DFT results

amorphous SiO<sub>2</sub> with 4.1×10¹⁴ OH/cm², reaction Ru(chd)(CO)3 → Ru(chd)(CO)2* + CO (Ru(chd)(CO)3 = tricarbonyl(1,3-cyclohexadiene)ruthenium) at a full inhibitor layer of (dimethylamino)trimethylsilane (bound by SiMe3(NMe2) + H* → SiC3H9* + C2H7N; 2.8 per nm²), 1.45 nm² supercell by ωB97M-V//r²SCAN+rVV10 (remark: not checked against measurements; from a constrained structure, not a true saddle; one patch of a glass that a learned potential made; the slab has a lower form) → E<sub>TS</sub> − E(separated reactants) 1.25 eV, activation barrier relative to the adsorbed state 1.88 eV, ΔE<sub>TS</sub> = E<sub>TS</sub>(with inhibitor) − E<sub>TS</sub>(without inhibitor), best site on each surface 0.65 eV